First-principles data

crystal; symmetry; method; N(EF) with SOC [per eV per atom]
Mg3RhSn2; Immm; DFT-r2SCAN; 0.38